DFT results

With hybrid DFT (HSE06), we obtain for the In–Fe complex (In(Ga)–Fe(Ga)) in wurtzite GaN (charge 0, spin 5/2, about Cs symmetry, nucleus: Ga with 4 N at 1.93 to 1.96 Å, 3.22 Å from the atom with the most spin, mean of 2 alike) (remark: the isotropic part lacks core polarization) a smallest-magnitude principal value of the ⁶⁹Ga hyperfine tensor of 3.77 MHz, an intermediate-magnitude principal value of the ⁶⁹Ga hyperfine tensor of 4.44 MHz and a principal value of A(⁶⁹Ga) with the greatest magnitude of 7.59 MHz.